Calculated properties

| formula | symmetry | method | frequency of the lowest Γ-point optical mode (negative values denote imaginary frequencies) [1/cm] |
|---|---|---|---|
| PtS3Se3Zr2 | P3m1 | MACE-MPA-0+D3(BJ) (machine-learned potential) | 20.76 |
| Cd2CoSn | P63/mmc | r2SCAN meta-GGA | 61.05 |